Simulation summary

crystal & space group & system & functional & remark & result \\
\hline
MnGe2 & I4/mcm & germanium-site antimony, 1 in 16 & DFT-PBEsol & - & lattice constant a 5.890 Å; c-axis lattice parameter 4.970 Å; mean dopant-site bond length (CN = 15) 2.946 Å; relative variation of the volume per atom 1.948 % \\
PdPtRhNb & I-4m2 & rhodium-site iridium, 20% Ir & DFT-r2SCAN & - & lattice constant a 3.945 Å; c-axis lattice parameter 7.801 Å; mean dopant-site bond length (CN = 12) 2.779 Å; relative variation of the volume per atom 0.160 % \\
IrBaO5 & P-1 & - & DFT-r2SCAN & - & lattice constant a 4.834 Å; lattice constant b 5.978 Å; c-axis lattice parameter 6.884 Å; volumetric mass density 7.036 g cm⁻³; average nearest-neighbor distance 1.968 Å; shortest interatomic distance 1.798 Å \\
Ir2UGe2 & I4/mmm & - & DFT-PBEsol & not the ground state & lattice constant a 4.064 Å; c-axis lattice parameter 10.33 Å \\
AlIn3AsSb3 & Amm2 & - & DFT-r2SCAN & - & lattice constant a 4.486 Å; lattice constant b 8.987 Å; c-axis lattice parameter 12.69 Å \\
Zr4ScN4 & I4/m & - & DFT-r2SCAN & - & lattice constant a 7.265 Å; c-axis lattice parameter 4.571 Å \\
PdZrAs & P63/mmc & palladium-site gold, 1 in 12 & DFT-r2SCAN & - & lattice constant a 4.199 Å; c-axis lattice parameter 14.14 Å; mean dopant-site bond length (CN = 3) 2.571 Å; relative variation of the volume per atom 0.336 % \\
Al5InSb6 & Pm & - & DFT-r2SCAN & - & lattice constant a 7.643 Å; lattice constant b 4.417 Å; c-axis lattice parameter 10.81 Å; volumetric mass density 4.461 g cm⁻³; average nearest-neighbor distance 2.683 Å; ∠(a, c) of the conventional cell 90.01 ° \\
orthorhombic copper germanate & - & copper-site gallium, 1 in 6 & r2SCAN+rVV10 & not the ground state & lattice constant a 8.308 Å; lattice constant b 2.959 Å; c-axis lattice parameter 4.754 Å; mean dopant-site bond length (CN = 4) 1.899 Å; relative variation of the volume per atom 0.264 % \\
Ga3Cu2Ca & P6/mmm & - & DFT-r2SCAN & - & lattice constant a 5.316 Å; c-axis lattice parameter 4.052 Å \\
ordered Si0.5Ge0.125Sn0.375 & Amm2 & - & DFT-PBEsol & - & lattice constant a 4.173 Å; lattice constant b 8.204 Å; c-axis lattice parameter 11.83 Å \\
α-lithium nitride & - & nitrogen-site sulfur, 1 in 8 & DFT-r2SCAN & - & lattice constant a 3.669 Å; c-axis lattice parameter 3.985 Å; mean dopant-site bond length (CN = 8) 2.294 Å \\